Crystal & Symmetry & Functional & Result \\
\hline
NaNi(SO$_4$)F·2H$_2$O & #11 & r²SCAN+U & principal EFG component V$_{zz}$ at the F site 7.93 ×10²¹ V/m²; F-site field-gradient asymmetry parameter 0.51 \\
BaMnF$_5$ & #15 & r²SCAN+U & principal EFG component V$_{zz}$ at the Ba site 2.05 ×10²¹ V/m²; Ba-site field-gradient asymmetry parameter 0.23; magnitude of C$_Q$(Ba) 11.7 MHz; position of the highest-frequency peak in the barium NQR spectrum 5.89 MHz; principal EFG component V$_{zz}$ at the Mn site -2.36 ×10²¹ V/m²; Mn-site field-gradient asymmetry parameter 0.89 \\
LaTi$_2$Rh$_2$ & #139 & r2SCAN meta-GGA & principal EFG component V$_{zz}$ at the La site 2.87 ×10²¹ V/m²; La-site field-gradient asymmetry parameter 0.00; magnitude of C$_Q$(La) 14.3 MHz; position of the highest-frequency peak in the lanthanum NQR spectrum 3.06 MHz; principal EFG component V$_{zz}$ at the Ti site 4.14 ×10²¹ V/m²; Ti-site field-gradient asymmetry parameter 0.00 \\
CeI2Br & P21/m & r²SCAN+U & principal EFG component V$_{zz}$ at the Br site -10.9 ×10²¹ V/m²; Br-site field-gradient asymmetry parameter 0.37; magnitude of C$_Q$(Br) 81.4 MHz; position of the highest-frequency peak in the bromine NQR spectrum 41.6 MHz \\
MgV$_2$O$_2$F$_6$ & #5 & r²SCAN+U & principal EFG component V$_{zz}$ at the Mg site 2.71 ×10²¹ V/m²; Mg-site field-gradient asymmetry parameter 0.37; magnitude of C$_Q$(Mg) 13.1 MHz; position of the highest-frequency peak in the magnesium NQR spectrum 3.82 MHz; principal EFG component V$_{zz}$ at the V site 2.33 ×10²¹ V/m²; V-site field-gradient asymmetry parameter 0.75 \\
AgGa$_3$As$_2$Se$_2$ & #115 & r2SCAN meta-GGA & principal EFG component V$_{zz}$ at the Ag site -6.24 ×10²¹ V/m²; Ag-site field-gradient asymmetry parameter 0.00; principal EFG component V$_{zz}$ at the As site 0.21 ×10²¹ V/m²; As-site field-gradient asymmetry parameter 0.43; magnitude of C$_Q$(As) 1.62 MHz; position of the highest-frequency peak in the arsenic NQR spectrum 0.833 MHz \\
Y$_2$Pt$_9$Sn & #123 & r2SCAN meta-GGA & principal EFG component V$_{zz}$ at the Y site 0.41 ×10²¹ V/m²; Y-site field-gradient asymmetry parameter 0.00; principal EFG component V$_{zz}$ at the Sn site -0.78 ×10²¹ V/m²; Sn-site field-gradient asymmetry parameter 0.00 \\
UHfS$_4$ & #74 & r²SCAN+rVV10 & principal EFG component V$_{zz}$ at the Hf site 2.22 ×10²¹ V/m²; Hf-site field-gradient asymmetry parameter 0.61; magnitude of C$_Q$(Hf) 181 MHz; position of the highest-frequency peak in the hafnium NQR spectrum 37.2 MHz \\
Er2Pd2Pb & P4/mbm & r2SCAN meta-GGA & principal EFG component V$_{zz}$ at the Pd site 11.0 ×10²¹ V/m²; Pd-site field-gradient asymmetry parameter 0.37; magnitude of C$_Q$(Pd) 175 MHz; position of the highest-frequency peak in the palladium NQR spectrum 51.3 MHz; principal EFG component V$_{zz}$ at the Pb site 19.9 ×10²¹ V/m²; Pb-site field-gradient asymmetry parameter 0.00 \\
Nb2NiZn3 & P63/mmc & r2SCAN meta-GGA & principal EFG component V$_{zz}$ at the Nb site 1.89 ×10²¹ V/m²; Nb-site field-gradient asymmetry parameter 0.00; magnitude of C$_Q$(Nb) 14.6 MHz; position of the highest-frequency peak in the niobium NQR spectrum 2.44 MHz; principal EFG component V$_{zz}$ at the Ni site -0.16 ×10²¹ V/m²; Ni-site field-gradient asymmetry parameter 0.00 \\
SrHf(PO$_4$)$_2$ & #15 & r2SCAN meta-GGA & principal EFG component V$_{zz}$ at the Sr site -3.19 ×10²¹ V/m²; Sr-site field-gradient asymmetry parameter 0.73; magnitude of C$_Q$(Sr) 23.5 MHz; position of the highest-frequency peak in the strontium NQR spectrum 3.75 MHz; principal EFG component V$_{zz}$ at the Hf site -20.0 ×10²¹ V/m²; Hf-site field-gradient asymmetry parameter 0.39 \\
RbLiTiS3 & C2/c & r2SCAN meta-GGA & principal EFG component V$_{zz}$ at the Rb site 3.80 ×10²¹ V/m²; Rb-site field-gradient asymmetry parameter 0.41; magnitude of C$_Q$(Rb) 12.3 MHz; position of the highest-frequency peak in the rubidium NQR spectrum 6.31 MHz; principal EFG component V$_{zz}$ at the Li site -0.049 ×10²¹ V/m²; Li-site field-gradient asymmetry parameter 0.15 \\
AcZnSbO$_5$ & #15 & r2SCAN meta-GGA & principal EFG component V$_{zz}$ at the Sb site 3.36 ×10²¹ V/m²; Sb-site field-gradient asymmetry parameter 0.62; magnitude of C$_Q$(Sb) 44.1 MHz; position of the highest-frequency peak in the antimony NQR spectrum 12.4 MHz \\
MoCrGa & #107 & r2SCAN meta-GGA & principal EFG component V$_{zz}$ at the Mo site -1.13 ×10²¹ V/m²; Mo-site field-gradient asymmetry parameter 0.00; magnitude of C$_Q$(Mo) 0.603 MHz; position of the highest-frequency peak in the molybdenum NQR spectrum 0.181 MHz; principal EFG component V$_{zz}$ at the Cr site -1.80 ×10²¹ V/m²; Cr-site field-gradient asymmetry parameter 0.00 \\
W$_5$Mo$_6$Al & #71 & r2SCAN meta-GGA & principal EFG component V$_{zz}$ at the Al site 0.20 ×10²¹ V/m²; Al-site field-gradient asymmetry parameter 0.22; magnitude of C$_Q$(Al) 0.720 MHz; position of the highest-frequency peak in the aluminum NQR spectrum 0.214 MHz \\
VWMn4 & F-43m & r2SCAN meta-GGA & principal EFG component V$_{zz}$ at the Mn site -2.90 ×10²¹ V/m²; Mn-site field-gradient asymmetry parameter 0.03; magnitude of C$_Q$(Mn) 23.1 MHz; position of the highest-frequency peak in the manganese NQR spectrum 6.94 MHz \\